initially pristine α-Al2O3(0001) after substitution of 2 Br for each of 2.9 O atoms per nm², in-plane supercell area: 1.37 nm2 / r²SCAN+rVV10 (remark: a rebuilt layer, which a real surface needn't reach; from a provisional projection) / average Al-O back-bond ICOHP before surface modification (bonds that stay intact, surface Al that receives 1 added Br): -6.18 eV / back-bond strength as mean ICOHP after modification, intact Al–O bonds of surface Al bonded to 1 added Br: -5.52 eV
wet-etch step in which HF in water breaks the Si-Cl bond of SiCl2(OH)-Cl, explicit solvation by 3 further H2O, 1 mol dm⁻³ etchant, by an associative mechanism / ωB97M-V/SMD//B3LYP-D4 (remark: this method missed its lab check; the change with temperature is unreliable) / ΔG‡(80 °C, largest rise from reactants or any earlier minimum): 54.9 kJ/mol / lg(k/s⁻¹) per bond from Eyring theory at 80 °C and c(etchant) = 1 mol/L: 4.7
aqueous cleavage of the Ge-H bond of GeH(GeH3)2-H (a cluster model of germanium) by HF with acetic acid, adduct-free direct pathway, 1 M etchant as a preformed complex, 3 added explicit waters / ωB97M-V/SMD//B3LYP-D4 (remark: this method missed its lab check; the change with temperature is unreliable; ωB97M-V's barriers for Ge and SiGe are far above those from measured etch rates) / ΔG‡(80 °C, largest rise from reactants or any earlier minimum): 145.4 kJ/mol / log10(k_Eyring/s⁻¹) per bond at 80 °C with 1 mol/L pre-associated etchant: -8.6
3C-SiC in F-43m, cubic, I-on-C substitution (IC), q = +3, defect density 1×10²⁰ cm⁻³, without phonon-carrier scattering / HSE06 (partly with r²SCAN force constants) + T-matrix and Boltzmann transport (remark: the same calculation in r2SCAN missed its lab check on dopants that give free carriers; the defect's scattering is probably a little low; may not be converged in the phonon mesh; from a small supercell, whose images affect the defect strongly) / κ_lat at room temperature with the defect modeled as a pure force-constant perturbation: 303 W/m-K